Calculated properties

With PBEsol, we obtain for ε-vanadium oxyphosphate [Cc] a shortest distance between vanadium and a neighbouring atom of 1.593 Å.